Q: What does HSE06, on r2SCAN+rVV10's cells give for trigonal KNaNb$_2$O$_4$ in P$\bar{3}$m1?
A: The HSE06 band gap change under 1% in-plane tensile strain is -249 meV.